{"formula": "WS₂ (tungsten(IV) sulfide)", "case": "neutral antisite sulfur on the tungsten sublattice in a sheet, 36-atom cell, S-rich", "xc": "DFT-PBEsol", "E_f [eV]": 3.23}
{"formula": "LiBeP(100) slab", "sg": "P4/nmm", "case": "5.4 Å film", "xc": "PBE+D3(BJ)", "E_vac − E_CBM [eV]": 3.70}